Simulation summary

Calculations on Cs2H2Te (#15) (-1% equibiaxial strain in (010)) with HSE yield a longest distance from Cs to its first shell of neighbours of 4.611 Å and a strain normal to the (010) plane of 0.928 %.
Calculations on Cs2RbTl3I6 (C2/m) (-1.2% biaxial strain in the (001) plane) with HSE yield a longest distance from Cs to its first shell of neighbours of 3.832 Å and a strain normal to the (001) plane of 1.480 %.